Crystal  Space group  System  Functional  Remark  Result
otherwise H-passivated Ge(110) surface  -  reaction Cl* + H* → HCl(g) (recombinative desorption) at two bonded surface atoms (Ge-Cl and Sn-H), A = 1.36 nm² per surface cell  HSE06-D3(BJ)//r2SCAN+rVV10 with a ωB97M-V cluster correction  r2SCAN+rVV10 missed its lab check on barriers  ΔE‡ 2.09 eV; E_b,rev referenced to the adsorbed products 0.59 eV
atomic H adsorbed on Ir(111) precovered with 5.8 CH3C per nm²  -  1.03 nm² cell  rev-vdW-DF2  -  net QTAIM charge on the adsorbate -0.10 e; work function shift upon adsorption -0.01 eV; highest-frequency harmonic mode of the adsorbate 2086 cm⁻¹
clean (0001) surface of cobalt  -  reaction Hf(NMe2)4 → C8H23HfN4* + H* (by C-H scission; Hf(NMe2)4 = tetrakis(dimethylamido)hafnium) at a full inhibitor layer of acetic acid (bound by AcOH → C2H3O2* + ½ H2; 6.8 per nm²), less one molecule per cell,, A = 1.47 nm², P = 10 Pa  transition-state theory on optB88-vdW//r2SCAN+rVV10  not checked against measurements; a product has no bond to the surface, and might desorb; an unconfirmed saddle; assumes that the H is carried off; with estimated vibrations  base-10 logarithm of the per-site net rate in s⁻¹ at 150 °C, assuming no competing reactions -12.3; base-10 logarithm of the per-site net rate in s⁻¹ at 250 °C, assuming no competing reactions -11.0; base-10 logarithm of the per-site net rate in s⁻¹ at 350 °C, assuming no competing reactions -10.1
clean (001) surface of germanium with 2×1 periodicity  -  reaction SiH2(g) → SiH2* (addition to dangling bonds; the Si atom bridges the two sites) at neighbouring atoms of two dimers in one row (bare Ge and bare Ge), A = 2.56 nm² per surface cell  r2SCAN+rVV10  not checked against measurements; a structure isn't fully relaxed  reaction energy relative to the separated reactants -3.06 eV
SiO2 on diamond(111)  -  C atom (bonded to 4 C at 1.54 Å; 4.8 Å into the diamond from the interface) in a stack  HSE06 ΔSCF  atoms' shifts narrowly missed their lab check; one small model of the interface  core-level C 1s binding-energy shift (relative to the mean line inside the diamond) 0.00 eV
single gas-phase pair of neutral Mg and Ag atoms  -  lowest state identified, atoms colliding head-on, vs. initial relative kinetic energy  scalar-relativistic Hartree-Fock  not checked against measurements  turning-point distance for a collision energy of 1 eV 2.110 Å; turning-point distance for a collision energy of 3 eV 1.856 Å; turning-point distance for a collision energy of 10 eV 1.545 Å; turning-point distance for a collision energy of 30 eV 1.274 Å; turning-point distance for a collision energy of 100 eV 1.000 Å; turning-point distance for a collision energy of 300 eV 0.749 Å
the gas-phase reaction HN(CH3)2 + cyclo[OSiH2OSiH2] → CH3N(CH3)SiH2OSiH2OH  -  second reactant: a molecular model of a siloxane ring of two Si; surface modeled: silica  transition-state theory with Eckart tunneling on ωB97M-V//ωB97X-D3(BJ)  not checked against measurements; overstated, as the saddle lies below the reactants  log10 per-collision reaction probability (HPL, 100 °C) -6.1; log10 per-collision reaction probability (HPL, 200 °C) -5.9; log10 per-collision reaction probability (HPL, 300 °C) -5.7; log10 per-collision reaction probability (HPL, 400 °C) -5.6
TiCl4 on the bare palladium (111) surface  -  associative (non-dissociative) adsorption at 0.95 nm⁻²  vdW-DF2  the same calculation in r2SCAN+rVV10 missed its lab check  adsorption energy (negative if bound) -0.81 eV
HBr adsorbed on Si(100)-(2×1) with one OH and one H per dimer, all OH on the same side of the row  -  coverage 0.85 per nm², reacted: split into Br (unbound) and H (on O), 1 Br-H bond opened  r2SCAN+rVV10  not checked against measurements; other products may be lower  reactive adsorption energy E_ads vs. gas-phase adsorbate (more negative = stronger binding) -0.53 eV
electron-induced dipolar dissociation of gaseous Ge(OH)3 into Ge(OH)2⁺ and OH⁻  -  -  B2GP-PLYP-D3(BJ)//ωB97X-D3(BJ)  not checked against measurements  0 K thermochemical limit for the reaction 10.01 eV
the gas-phase dissociative ionization e⁻ + NMe2 → MeN=CH2 + H⁺ + 2 e⁻  -  parent molecule: dimethylaminyl radical  PBE0-D3(BJ)//ωB97X-D3(BJ)  not checked against measurements  0 K thermochemical limit for the reaction 15.20 eV
bare W(110)  -  ordered monolayer of the carboxylic acid C19H38O2 (R-COOH → RCOO* + ½ H2, R = octadecyl), 4.04 molecules per nm², 2 per cell  BEEF-vdW on rev-vdW-DF2 geometries  not checked against measurements  ΔE_rxn per molecule (vs uncoated surface + gas, negative if favourable) -2.80 eV; work function Φ of the uncoated substrate 5.05 eV
GaN  -  Al(Ga)–N(i) complex, charge +2, spin 1/2, about C1 symmetry, nucleus: N with 1 N at 1.18 Å and 1 Al at 1.91 Å, part of the defect and with the most spin  PBEsol on HSE06 geometries  -  isotropic hyperfine parameter A_iso of ¹⁴N 10.1 MHz; nitrogen-14 anisotropic hyperfine parameter (A∥ − a)/2 26.3 MHz; e²Qq/h (¹⁴N) 4.81 MHz; Voronoi spin population of the atom 0.484 electrons
β-Si3N4  -  Au(Si), charge -2, spin 1/2, about C1 symmetry, nucleus: Si with 4 N at 1.65 to 1.75 Å, 3.17 Å from the atom with the most spin  r2SCAN on HSE06 geometries  -  Voronoi spin population of the atom 0.006 electrons
gas-phase dissociative electron attachment e⁻ + Te(OH)(OiPr) → Te(OH) + OiPr⁻  -  -  r2SCAN-D4//ωB97X-D3(BJ)  not checked against measurements  0 K thermochemical limit for the reaction 0.62 eV
amorphous SiO2 with 4.1 OH/nm²  -  reaction O-[C4H12NSi]* + Hf(MeCp)2Me2 → O-Hf(MeCp)2Me* + [C4H12NSi]Me (Hf(MeCp)2Me2 = dimethylbis(methylcyclopentadienyl)hafnium) at a full inhibitor layer of bis(dimethylamino)dimethylsilane (bound by SiMe2(NMe2)2 + H* → SiC4H12N* + C2H7N; 2.1 per nm²), A = 1.45 nm², P = 10 Pa  transition-state theory on HSE06-D3(BJ)//r2SCAN+rVV10  not checked against measurements; a higher saddle may lie on the way; from a constrained structure, not a true saddle; one patch of a glass that a learned potential made; the slab has a lower form; with estimated vibrations  base-10 logarithm of the per-site net rate in s⁻¹ at 150 °C, assuming no competing reactions -26.4; base-10 logarithm of the per-site net rate in s⁻¹ at 250 °C, assuming no competing reactions -22.0; base-10 logarithm of the per-site net rate in s⁻¹ at 350 °C, assuming no competing reactions -18.9
vacant O site in amorphous In–Zn oxide (In:Zn = 5:1)  -  site-averaged, N = 7, O-site neighbors: 3 In  HSE06  a learned potential made the glass; not checked against measurements; the RPA puts such levels lower in energy; leaves out sites that trap nothing; some of its traps are shallow in r2SCAN, and may ionise in a larger cell  E_C − ε(+2/0) after any downhill hop in each charge state -0.72 eV; trap depth of ε(+2/0) below the CBM, no hop between the two charge states -0.09 eV
single SnSe sheet adopting the SnS crystal structure  -  at +4% biaxial strain, in a form with the cell's two metals shifted opposite ways, on the polar form's lattice  r2SCAN+rVV10  not checked against measurements  total energy minus that of the polar form 91.77 meV per 4-atom cell
B-Ta2O5  -  La(Ta)  HSE06  -  minimum La–O interatomic distance in charge state -2 2.19 Å; La off-site displacement, q = -2 0.24 Å
monoclinic HfO2  P21/c  interstitial Ir, net spin 1 μB at charge 0 and 0 μB at charge -1, in a metastable form at charge 0  r2SCAN  one charge is never the lowest (negative U); the carrier changes its orbital on the way; such barriers missed their lab check, and real ones can be far lower  E_b,n (classical, CC diagram, q = 0 before capture) 0.23 eV; ΔE_b for e⁻ capture (Marcus), initial charge state 0 0.24 eV
second transition state in the aqueous oxidation of the Si-Si bond of Si(OH)3-SiH3 (a cluster model of silicon) by H2O2  -  4 further explicit waters, etchant at 1 mol/L, multistep oxidation; at this point: Si-O forms, Si-Si breaks, O-O breaks and 2 H transfers  ωB97M-V/SMD//B3LYP-D4  -  Si–Si(leaving group) Wiberg bond index 0.65; intrinsic atomic orbital partial charge on the central silicon atom 1.62 e; IAO-derived partial atomic charge on the Si being displaced 0.29 e
amorphous InGaZnO4  -  Ga atom (bonded to 4 O; to 5 O without the defect; 2.86 Å from the defect) at an O vacancy holding two H (charge 0; as two H on metals; the missing O was bonded to 1 Ga and 3 Zn; nearest metals Zn at 1.7 Å, Zn at 1.9 Å, Zn at 2.5 Å, Ga at 3.1 Å and In at 3.4 Å)  HSE06 on r2SCAN geometries  such values missed their lab check; a learned potential made the glass  nuclear quadrupole coupling constant C_Q of ⁷¹Ga -25.3 MHz
dissociation of adsorbed CH3OH into adsorbed CH2OH and H on F-precovered Mo(110) (10.7 F atoms per nm²)  -  in-plane cell area 1.12 nm²  harmonic transition-state theory on r2SCAN+rVV10//rev-vdW-DF2  the same calculation in rev-vdW-DF2 missed its lab check on clean surfaces' barriers; the layer has a lower arrangement that the search missed; the barrier may be too high, as the path starts above the reactants' lowest state; counts from the reactant's rearranged layer; the top may be too high, as its layer is in a higher form than the reactant's; any barrier to entering the layer is left out  log10 of the probability of reaction per impinging gas molecule at 300 °C, provided the layer does not block it -2.2
cubic InP  F-43m, cubic  Sn on In's site at the intrinsic stacking fault on (111), charge state +1, relative to its bulk site on the lower-energy side of the polar fault  PBEsol on rescaled r2SCAN geometries (VASP)  not checked against measurements; uncertain by about 0.005 eV from the potential step across the fault  site energy at 0.4 Å from the fault center toward the cation face (hexagonal stacking) 0.017 eV; site energy E_site in hexagonal (ABA) stacking at a distance of 3.0 Å from the central plane of the fault in the anion-face direction 0.034 eV; segregation energy in a cubic-stacked layer 3.9 Å from the fault centre towards the cation face 0.000 eV